Crystal; System; Method; Remark; Local moment on the Mo atom (charge +4, in its PAW sphere) [μB]
tausonite (strontium titanium trioxide); Mo in an interstitial position (Mo(i)); DFT-r2SCAN; "the spin is unsure; a lower state may be missing"; 1.44